r²SCAN predicts that the (110) surface of KSm(SO4)2·H2O (P21/c) (ending in O over KO and KH) (remark: 4f levels left out) has a calculated surface band gap of 5.51 eV.
r2SCAN+rVV10 gives the monoclinic YAgSn2Se4 (1 0 0) surface (P2/m, no. 10) (terminated by a half layer of YSn over 2 Se) a calculated surface band gap of 0.64 eV.
r²SCAN gives the (11-22) surface of CaSiTeO6 (P312) (ending in O over O) a calculated surface band gap of 2.17 eV.
r²SCAN gives the orthorhombic RbVO3 (1 2 0) surface (Pbcm, no. 57) (terminated by 2 O over O) a calculated surface band gap of 2.93 eV.
r²SCAN gives the tetragonal CaZnSbF (1 0 1) surface (P4/nmm, no. 129) (terminated by Ca over ZnF) a calculated surface band gap of 0.26 eV.
r2SCAN+U gives the (01-12) surface of CoPtF6 (R-3) (ending in F over 2 F) a calculated surface band gap of 2.31 eV.
r2SCAN+rVV10 predicts that the cristobalite-like GeSe2 (1 0 1) surface (I-42d, no. 122) (terminated by a half layer of Se over Se and Ge) has a calculated surface band gap of 1.52 eV.
r²SCAN gives the (21-30) surface of Rb2PdC2 (P-3m1) (ending in Rb over PdC2) a calculated surface band gap of 0.94 eV.
r²SCAN predicts that the orthorhombic Mg2InSbN4 (1 1 0) surface (Pmn2_1, no. 31) (terminated by InN over MgN) has a calculated surface band gap of 1.30 eV.
r²SCAN predicts that the monoclinic SrCuSbOSe2 (0 0 1) surface (P2_1/m, no. 11) (terminated by Cu over Se) has a calculated surface band gap of 1.27 eV.
r2SCAN+rVV10 gives the monoclinic NaInI4 (0 1 0) surface (P2_1/c, no. 14) (terminated by 2 I (out of 3 I) over I, In, I (out of 3 I) and 2 Na) a calculated surface band gap of 2.71 eV.
r2SCAN+rVV10 predicts that the orthorhombic Cs2DyCl5 (1 0 0) surface (Pnma, no. 62) (terminated by 2 Cl over Cs, Cl, Dy and Cs) (remark: 4f levels left out) has a calculated surface band gap of 5.01 eV.
r²SCAN gives the monoclinic Sn3GeO5 (1 0 1) surface (P2_1, no. 4) (terminated by Sn over Sn and 2 O) a calculated surface band gap of 1.88 eV.
r²SCAN predicts that the triclinic CuCr2O6 (0 1 0) surface (P-1, no. 2) (terminated by a half layer of Cu over O) has a calculated surface band gap of 0.00 eV.
r²SCAN gives the monoclinic Mg3Nb2O8 (1 1 1) surface (C2/m, no. 12) (terminated by a half layer of O over a half layer of O and Mg) a calculated surface band gap of 3.97 eV.
r2SCAN+rVV10 gives the tetragonal ordered Ba0.25Sr0.75S (1 1 1) surface (P4/mmm, no. 123) (terminated by a half layer of BaS over SrS) a calculated surface band gap of 2.30 eV.
r²SCAN predicts that the monoclinic LiGaAs2O7 (0 0 1) surface (C2, no. 5) (terminated by a half layer of LiGa over O) has a calculated surface band gap of 2.95 eV.
r²SCAN predicts that the (110) surface of α-MgH2 (P42/mnm) (ending in H over Mg2H2) has a calculated surface band gap of 3.76 eV.
r2SCAN+rVV10 predicts that the monoclinic Zn(N3)2 (0 1 0) surface (P2_1/c, no. 14) (terminated by N over N) has a calculated surface band gap of 3.85 eV.
r2SCAN+U gives the monoclinic Ba2Ti6O13 (2 0 -1) surface (C2/m, no. 12) (terminated by O over O and Ba) a calculated surface band gap of 0.79 eV.
r²SCAN predicts that the tetragonal Ba2CuWO6 (1 1 2) surface (I4/mmm, no. 139) (terminated by a half layer of O over O) has a calculated surface band gap of 0.51 eV.
r²SCAN predicts that the cubic RbAu (1 1 0) surface (Pm-3m, no. 221) (terminated by RbAu over RbAu) has a calculated surface band gap of 0.53 eV.
r²SCAN gives the monoclinic Ba2Cu3VS6 (1 0 0) surface (C2/c, no. 15) (terminated by Ba over 3 S) a calculated surface band gap of 0.80 eV.
r²SCAN gives the rhombohedral La6MoO12 (0001) surface (R-3, no. 148) (terminated by 3 O over 3 O and 3 La) a calculated surface band gap of 2.56 eV.
r²SCAN gives the tetragonal SrZnF4 (1 0 1) surface (I4_1/a, no. 88) (terminated by SrF over F) a calculated surface band gap of 5.67 eV.
r²SCAN gives the cubic double perovskite Sr2GaSbO6 (1 1 1) surface (terminated by a half layer of Ga over SrO3) a calculated surface band gap of 1.44 eV.
r²SCAN gives the tetragonal Sr2MgMoO6 (1 0 1) surface (I4/m, no. 87) (terminated by a half layer of Mg over O) a calculated surface band gap of 2.46 eV.
r2SCAN+rVV10 gives the monoclinic C16H14N2O4Pb (1 1 0) surface (C2/c, no. 15) (terminated by a half layer of H over H) a calculated surface band gap of 2.29 eV.
r²SCAN predicts that the hexagonal SmH3 (0001) surface (P-3c1, no. 165) (terminated by 3 H over H) (remark: 4f levels left out) has a calculated surface band gap of 0.14 eV.
r²SCAN gives the orthorhombic BaAg2TiS4 (0 0 1) surface (I222, no. 23) (terminated by Ag over 2 S) a calculated surface band gap of 0.59 eV.
r²SCAN predicts that the monoclinic Ba2Cu(OH)6 (0 1 0) surface (P2_1/c, no. 14) (terminated by H over a half layer of O4H2 and BaH) has a calculated surface band gap of 0.97 eV.
r²SCAN predicts that the monoclinic Ag5BiO4 (1 0 -1) surface (P2_1/c, no. 14) (terminated by a half layer of Ag over O, O, Ag2Bi, Ag2O4, Ag2Bi, O, O and 4 Ag) has a calculated surface band gap of 1.33 eV.